First-principles data

Q: What does vdW-DF2 give for Ta incorporated on the Ti sublattice in ordered inverse spinel TiZn2O4 (site fraction 1/4)?
A: The net spin magnetic moment per cell is 0.996 Bohr magnetons and the largest single-site spin moment (m_max) is 0.368 Bohr magnetons.

Task: estimate the vdW-DF-cx result for the (10-10) surface plane of Bi5Au3Sb (#157) (17.6 Å thin film).
Answer: work function Φ 4.06 eV

Task: estimate the HSE06 result for the (010) surface of Al2Cu (P21/m) (7.0 Å film) (remark: doubtful: it includes the strain energy of another functional's geometry).
Answer: E_surf 0.99 J m⁻²

Q: What does PBEsol give for Cu4Pt3 (#160) (remark: without LO-TO splitting)?
A: The highest optical phonon frequency at Γ is 262 1/cm.

Q: What does HSE06 give for ordered CuSnAsP0.5Sb0.5 (#1) (remark: doubtful: it includes the strain energy of another functional's geometry)?
A: The formation energy from the elements is 0.02 eV per atom.

Q: What does r2SCAN+SOC give for Mg incorporated on the Zn sublattice (6-fold site) in Zn2Ca (#194) (site fraction 1/24)?
A: The DOS within ~0.4 eV of EF is 0.439 states/eV per atom.

Q: What does PBEsol give for the (100) surface plane of Al2Au2Y (#139) (6.1 Å thin film)?
A: The E_surf is 1.48 J m⁻².

Task: estimate the r2SCAN result for Pd8BaP2 (#12).
Answer: atomic volume 16.7 Å³ per atom

Task: estimate the r2SCAN result for In7GaP4As4 (Pmm2).
Answer: length of lattice vector a 8.403 Å, b-axis lattice constant 8.417 Å and c-axis lattice parameter 5.951 Å

Q: What does SevenNet-l3i5 (machine-learned potential) give for SrYAgSe3 (P21/m)?
A: The atomic volume is 26.8 Å³ per atom.

Q: What does PBEsol+DMFT give for a neutral As vacancy in Pd5VAs (#123) (28-atom host supercell)?
A: The highest long-lived on-site d-electron moment in the paramagnetic (PM) phase is 1.883 Bohr magnetons and the largest instantaneous d-shell moment m_inst is 2.507 Bohr magnetons.

Task: estimate the HSE12s result for the (110) surface plane of IrFr3F6 (#225) (10.2 Å thin film).
Answer: computed minimum direct band gap 3.244 eV

Q: What does PET-OMat-S (machine-learned potential) give for the neutral Ni self-interstitial in Al8NiSc2 (#123) (44-atom cell, chemical potentials of the pure elements)?
A: The formation energy is -0.60 eV.

Q: What does AM05 give for Pb incorporated on the Si sublattice (site 2 of 3) in breyite (CaSiO3) (site fraction 1/6) (remark: doubtful: it includes the strain energy of another functional's geometry)?
A: The ΔE_sub is 7.49 eV.

Q: What does HSE12s give for the (11-20) surface plane of SrBaNCl (#160) (3.9 Å thin film)?
A: The computed E_gap is 1.72 eV.

Q: What does r2SCAN give for the (010) surface plane of Cu6Au5Ni (#65) (17.5 Å thin film)?
A: The average nearest-neighbour interatomic distance is 2.600 Å, the film thickness measured between the outermost atomic centers is 15.82 Å and the separation of the closest pair of atoms is 2.515 Å.

Q: What does r2SCAN+D3(BJ) give for a 2D sheet of ordered W0.5Mo0.5S0.5Se1.5 (#11) (4 monolayers)?
A: The cleavage energy is 0.49 J m⁻².

Task: estimate the OFR2 result for MoCs2Br6 (#225).
Answer: DOS within ~0.4 eV of EF 0.432 states/eV per atom, degree of spin polarisation around EF 99.94 % and largest single-site spin moment (m_max) 1.721 Bohr magnetons

Task: estimate the r2SCAN result for MnCaGe2O7 (#5).
Answer: largest single-site spin moment (m_max) 2.617 Bohr magnetons

Task: estimate the r2SCAN result for AlNb7B6 (#5) (middle impurity pair).
Answer: length of lattice vector a 12.01 Å, b-axis lattice constant 8.910 Å, c-axis lattice parameter 7.479 Å and shortest Al···Al pair distance d_min 3.120 Å

Task: estimate the r2SCAN result for Sb substituting for Te (next to 4 Hg) in CdHg3STe3 (Amm2) (8.33% Sb).
Answer: length of lattice vector a 4.503 Å, b-axis lattice constant 9.084 Å, c-axis lattice parameter 12.83 Å, mean dopant–neighbour distance over the 4 closest atoms 2.713 Å and lattice volume change on a per-atom basis -0.260 %

Task: estimate the PBEsol result for Gd incorporated on the Ti sublattice in TiS2 (#141) (site fraction 1/8) (remark: doubtful).
Answer: net spin magnetic moment per cell 6.736 Bohr magnetons and largest single-site spin moment (m_max) 6.829 Bohr magnetons

Q: What does HSE06 give for a neutral Al vacancy (site 5 of 5) in ordered In0.5Al2.5N2P (#8) (36-atom host supercell)?
A: The DOS within ~0.4 eV of EF is 0.097 states/eV per atom.

Q: What does r2SCAN give for GeSi5 (#5)?
A: The length of lattice vector a is 12.25 Å, the b-axis lattice constant is 5.476 Å and the c-axis lattice parameter is 7.747 Å.